DFT results

We ran r2SCAN+U on Mg7Mn5V4O16 (space group P-4m2) and found that its calculated density is 4.66 g/cm3 and its formation energy ΔE_cp relative to the most competing phases is 52 meV per atom.
We ran DFT (r2SCAN) on VCo2Pt (space group Pmmn) and found that its calculated density is 12.15 g/cm3, its formation energy ΔE_cp relative to the most competing phases is 143 meV per atom, its E_coh per atom is 5.15 eV per atom and its DOS at the Fermi level is 0.79 per eV per atom.
We ran DFT (r2SCAN) on Sc5C2 (space group C2/m) and found that its calculated density is 3.14 g/cm3, its formation energy ΔE_cp relative to the most competing phases is 19 meV per atom, its E_coh per atom is 5.53 eV per atom and its DOS at the Fermi level is 0.66 per eV per atom.
When La3Y2Si5 (space group Pnma) is calculated with DFT (r2SCAN), the calculated density is 5.06 g/cm3, the formation energy ΔE_cp relative to the most competing phases is 22 meV per atom, the E_coh per atom is 5.16 eV per atom and the DOS at the Fermi level is 0.64 per eV per atom.